Calculated properties

With r2SCAN+rVV10, we obtain for the reaction Ge-Ge + NH3 → Ge-NH2 + H-Ge of one molecule with one Ge-Ge bond in amorphous GeSe (at one 2.5 Å bond picked for a low transition state and for a low product, with the attacked Ge bonded to 3 Se and 1 Ge, and the leaving Ge to 4 Ge at angles of 82°, 107° and 112° to the bond, before the molecule comes) (remark: a learned potential made the glass) a Bader charge on the attacked Ge atom of 0.71 e and a Bader charge on the leaving Ge atom of 0.08 e.

Calculations on Nb on Ga's site in Ga3AlP4 (space group P-43m) (an ordered alloy) with G0W0@r2SCAN + r2SCAN relaxation energies (remark: less sure for a partly filled d or f shell; a charge may not be stable; not converged with the cell's size; not checked against measurements) yield a (2+/+) CTL above the VBM of 0.39 eV.

Calculations on α-PbO2-type TiO2 with 4 Sb for Ti and 1 Ti vacancy in 12 formula units (minimum-energy configuration among those examined, at zero applied stress) with r2SCAN+rVV10 (remark: this method missed its lab check; the rutile cell can't hold a distortion that may lower it; these methods wrongly put other TiO2 phases below rutile; the α-PbO2-type cell's phonons weren't tested) yield a ΔE_tot w.r.t. the rutile-type phase of -28.1 meV per formula unit.

Calculations on the (N(O)–Ag(Zn)) defect complex in wurtzite zinc(II) oxide (net charge +2, C1 with pseudo-Cs symmetry) with r2SCAN yield a N–O bond length at the defect of 1.266 angstrom and a net integrated spin magnetization of 2 Bohr magnetons.

Calculations on an O vacancy with 2 neighboring O replaced by 2 N, near the a-ZrO2/a-Al2O3 interface (at a depth of 0.1 Å in amorphous Al2O3 from interface 1) with r2SCAN (remark: one site in one model; a metastable level in HSE06; involves a charge at which two N have bonded as N2 or its anion; a nearby site is lower; a lower state of another sort isn't counted; includes a wider rearrangement of the stack; an unsure charge correction; the same calculation in HSE06 missed its lab check) yield an Et − Ev (+6/+5), a-ZrO2 of 1.29 eV.

Calculations on a free-standing 1.13 nm thick (11-20) film of MoP (space group P-6m2) (7 atomic layers, with 5.6 F atoms/nm² adsorbed in an ordered layer on the top face, 300 K, current along [0001]) with PBEsol on rescaled r2SCAN geometries (remark: not checked against measurements; functionals differ widely on its moments; for the clean film: very sensitive to the Fermi level) yield a ballistic conductance normalised by that of the bare film for the same transport direction of 1.29.

With r2SCAN ΔSCF on r2SCAN+rVV10 geometries, we obtain for a C atom (bonded to 3 H and Al; C-Al 1.97 Å) of intact adsorbed AlMe2Cl on amorphous HfO2 surface with F at an areal density of 6.7 atoms/nm² (adsorbed at a surface density of 0.84 × 10¹⁴ per cm²) (remark: not checked against measurements; one small patch, and a learned potential made the glass; the surface is metastable, as it has a lower form) a ΔEB(C 1s) relative to gaseous Me2AlCl (reference C bound to 3 H and Al) of -1.18 eV, a ΔEIS(C 1s) vs. C bonded to 3 H and Al in gaseous AlMe2Cl of 0.05 eV and a ΔEFS(C 1s) vs. C(3 H, Al) in AlMe2Cl(g) of -1.23 eV.

Calculations on P(Si) in zircon-type ZrSiO4 (charge -2, spin 1/2, about C1 symmetry, nucleus: O with 1 Si at 1.66 Å and 2 Zr at 2.08 to 2.31 Å, 2.87 Å from the atom with the most spin) with r2SCAN on HSE06 geometries (remark: this charge is never the stable one) yield a net spin within the atom's Voronoi cell of 0.015 electrons.

Calculations on the (Va(O)–La(Al)) defect complex in corundum (aluminium oxide) (charge -1, spin 1/2, about C1 symmetry, nucleus: La with 9 O at 2.21 to 3.03 Å, part of the defect and with the most spin) with PBEsol on HSE06 geometries (remark: hardly checked against measurements for such a metal; the orbital term is left out, and may be large; the isotropic part lacks core polarization) yield a ¹³⁹La Fermi contact hyperfine coupling of -3.55 MHz and an anisotropic ¹³⁹La hyperfine coupling constant b (A∥ = a + 2b) of 28.8 MHz.

Calculations on an O atom (bonded to 4 In; 3.75 Å from the defect) at an O vacancy (charge 0; the missing O was bonded to 2 In and 2 Zn; nearest metals Zn at 1.7 Å, In at 1.8 Å, In at 2.1 Å, Zn at 2.3 Å and Zn at 3.0 Å) in amorphous In-Zn oxide (In:Zn = 1:1) with r2SCAN (remark: not checked against measurements; a learned potential made the glass; with the core hole its sign may differ) yield an initial-state oxygen 1s core-electron binding energy minus its mean value in the film without defects of -0.27 eV and a defect-induced initial-state shift in the O 1s binding energy of the same atom of -0.08 eV.

With r2SCAN+rVV10 with PBEsol's Born charges and ε∞, we obtain for a SrO/BaO superlattice (rock salt, (111) orientation) ((m, n) = (2, 2) cation planes, relaxed to stress σ = 0, SG R-3m, pc axes a ≤ b ≤ c, single domain, T = 0 K, const. strain) (remark: not checked against measurements) an average static permittivity ⟨εs⟩ of 29.1, an out-of-plane static relative permittivity of 27.4, an εa(0) of 29.1, an εb(0) of 29.1 and a static k value in the c direction of 29.1.

With ωB97M-V//ωB97X-D3(BJ), we obtain for gaseous Mo(CH3CH(CH3)O)I3 (remark: the singlet is spin-contaminated, so the true gap may be twice this) a singlet–triplet splitting E(S) − E(T) of 32.8 kJ mol⁻¹.

Calculations on an N atom (bonded to 1 N at 1.40 Å and 3 Ti at 2.00 to 2.08 Å; bonded to the added N; in the electrode's outer plane) at interstitial N (in the electrode's outer plane) in a stack of TiN(001)/m-HfO2(010)/TiN(001) (+7.5 O/nm²) with r2SCAN ΔSCF (remark: atoms' shifts narrowly missed their lab check; one small model of the interface; includes a wider rearrangement of the stack) yield a N 1s core-level shift (CLS) referenced to the same atom in the defect-free cell of 1.18 eV.

Calculations on ClF3 on α-cristobalite SiO2 (101) with 4.9 F per square nanometre (molecular adsorption, coverage 0.61 nm⁻²) with rev-vdW-DF2//r2SCAN+rVV10 (remark: not checked against measurements) yield an electronic adsorption energy ΔE_ads, exothermic negative of -0.27 eV.

Calculations on a single adatom of W on Mo(110) with one quarter of its top-layer sites taken by Mn with RPBE (remark: not checked against measurements; the added element's arrangement is assumed) yield a ΔE_hop, easy direction of 0.893 eV and a surface exchange barrier of 1.723 eV.

With PBEsol ΔSCF on r2SCAN geometries, we obtain for Re on W's site next to a vacancy of Se in 2H-WSe2 (space group P63/mmc) (2H polytype, at the measured lattice, charge -1, atom: Se with 1 Re at 2.47 Å and 2 W at 2.49 Å, 2.5 Å from the defect) (remark: such values missed their lab check, which had only other elements) a Se 3d binding energy shift with respect to the pristine bulk of -0.42 eV.

Calculations on the gas-phase protolysis ScCl3 + CH3C(O)OH → Sc(CH3C(O)O)Cl2 + HCl with CCSD(T)//ωB97X-D3(BJ) (remark: the same calculation in ωB97M-V missed its lab check on activation energies; the saddle lies below the separated products; its basis overbinds saddles with such heavy atoms, so the barrier is probably too low) yield a singlet TS enthalpy relative to isolated reactants (T = 298 K) of -86.9 kJ mol⁻¹.

Calculations on CaO:Ba (rock salt, 1 Ba_Ca in 16 f.u.) (at equilibrium lattice parameters) with PBEsol (remark: not checked against measurements) yield an excess energy relative to 0.937 rock-salt CaO and 0.063 rock-salt BaO of 66.2 meV per formula unit.

With transition-state theory with Eckart tunneling on ωB97M-V//ωB97X-D3(BJ), we obtain for the gas-phase abstraction Cu(P(CH3)3)(acac) + H → Cu(P(CH2)(CH3)2)(acac) + H2 (acac: acetylacetonate) (remark: not checked against measurements) a common logarithm of the high-pressure limiting rate coefficient in cm³ molecule⁻¹ s⁻¹ at 100 °C of -15.3, a common logarithm of the high-pressure limiting rate coefficient in cm³ molecule⁻¹ s⁻¹ at 200 °C of -14.4, a common logarithm of the high-pressure limiting rate coefficient in cm³ molecule⁻¹ s⁻¹ at 300 °C of -13.7 and a common logarithm of the high-pressure limiting rate coefficient in cm³ molecule⁻¹ s⁻¹ at 400 °C of -13.2.

Calculations on a complex of a vacant carbon site and substitutional vanadium on the silicon site in 4H-silicon carbide (4H polytype, charge 0, spin 1/2, on the hexagonal site of C and the hexagonal site of Si, about Cs symmetry, nucleus: Si with 3 C at 1.88 to 1.93 Å, 2.72 Å from the atom with the most spin) with HSE06 (remark: the isotropic part lacks core polarization) yield an A_iso(²⁹Si) of 231 MHz and an anisotropic ²⁹Si hyperfine constant b (A∥ = a + 2b) of 23.3 MHz.

With r2SCAN ΔSCF on r2SCAN+rVV10 geometries, we obtain for an F atom (bonded to C; F-C 1.33 Å) of intact adsorbed octafluorocyclobutane on bare AlN(10-10) (coverage 1.08 per nm²) (remark: not checked against measurements) a F 1s BE shift, initial-state part (reference: F bonded to C in gas-phase C4F8) of 1.03 eV.

With HSE06+D3(BJ), we obtain for S_O near the amorphous HfO2/MoS2 monolayer heterointerface (0.9 Å from interface 2 in a-HfO2, coordinated by 3 Hf) (remark: one site in one model; one charge is only metastable; includes a wider rearrangement of the stack; not converged with the cell's size; an unsure charge correction; this method missed its lab check; includes rebonding) a mass-weighted displacement ΔQ between charge states +6 and +4 of 23.4 amu^½ Å.

With RPBE on rescaled r2SCAN geometries, we obtain for an extra N atom in amorphous Ti35Si22N43 (mean over cells, without zero-point energy) (remark: not checked against measurements; a most stable site has a host atom moved to another place, and a lower one may have been missed; exchange with the host's own atoms wasn't searched, and may be easier; for H in metallic glasses such barriers are mostly above the measured ones; a learned potential made the glass) a diffusion barrier of 2.25 eV.

Calculations on the gas-phase ligand exchange Ti(CH3)Cl3 + SiH2I2 → Ti(CH3)Cl2I + SiH2ClI with CCSD(T)//ωB97X-D3(BJ) (remark: not checked against measurements; its basis overbinds saddles with such heavy atoms, so the barrier is probably too low) yield a singlet TS enthalpy relative to isolated reactants (T = 298 K) of 90.0 kJ mol⁻¹.